Calculated properties

formula	space group	functional	result
CoAlO$_{4}$H$_{2}$	Pmc2$_{1}$	r2SCAN+rVV10	theoretical density 4.01 g cm⁻³; energy relative to competing phases 22 meV/atom; energy of cohesion 5.00 eV atom⁻¹
NaTl2CrO4	Imm2	r2SCAN+U	calculated electronic band gap 0.15 eV
CaBaP$_{2}$Se$_{6}$	P2$_{1}$	HSEsol	volume per atom 26.4 Å3/atom
AlLiRb$_{2}$F$_{6}$	Fm$\bar{3}$m	the Bethe-Salpeter equation (on r2SCAN's bands)	BSE binding energy of the lowest singlet exciton 1.583 eV; E(first bright exciton) − E(S$_{1}$) 296 meV; total oscillator strength of the first bright excitonic transition 16.90 per nm³; f$_{osc}$ (first bright exciton, optimal polarization) 16.9 per nm³; energy of the lowest singlet exciton relative to the lowest triplet 272.2 meV
SnPdI$_{6}$	P$\bar{3}$1c	HSE06 hybrid DFT	calculated electronic band gap 0.00 eV
ReAlO$_{4}$	C2/m	r2SCAN meta-GGA	shear modulus μ 146 GPa; modulus of elasticity 369 GPa
LaHfSbO6	P312	HSE06 hybrid DFT	E$_{f}$ -2.80 eV atom⁻¹
ReVCl$_{6}$	R3	r2SCAN+U	theoretical density 3.80 g cm⁻³; energy relative to competing phases 18 meV/atom
PbBi2HgTe5	R3m	r2SCAN+rVV10	magnetic moment 0.00 μB/atom
Ni$_{2}$ZnO$_{4}$	Fd$\bar{3}$m	r2SCAN meta-GGA	theoretical density 6.00 g cm⁻³; energy relative to competing phases 15 meV/atom; energy of cohesion 4.42 eV atom⁻¹; DOS at E$_{F}$ 0.58 per eV per atom
LiRhB	Fddd	r2SCAN meta-GGA	theoretical density 5.57 g cm⁻³; energy relative to competing phases -56 meV/atom; energy of cohesion 4.92 eV atom⁻¹; DOS at E$_{F}$ 0.10 per eV per atom
Sr2CoTeO6	P21/c	HSE06 hybrid DFT	calculated electronic band gap 3.16 eV
Re$_{3}$Ti$_{3}$Ge$_{2}$Si	P$\bar{6}$2m	r2SCAN meta-GGA	theoretical density 11.03 g cm⁻³; energy relative to competing phases -72 meV/atom; energy of cohesion 6.14 eV atom⁻¹; DOS at E$_{F}$ 0.24 per eV per atom
InCu$_{4}$Y	F$\bar{4}$3m	the RPA on formation and cohesion (on PBEsol's orbitals)	E$_{coh}$ (RPA) 3.56 eV atom⁻¹
MnRb$_{2}$Cl$_{5}$	P4/mmm	r2SCAN+U+rVV10	theoretical density 2.83 g cm⁻³; energy relative to competing phases 14 meV/atom
cubic CsGeBr$_{3}$	-	HSE06 hybrid DFT	calculated E$_{g}$^dir 0.86 eV